compound; symmetry; theory; volume [Å³ per atom]
Al₂LaSe₆Y; R32; vdW-DF-cx; 23.3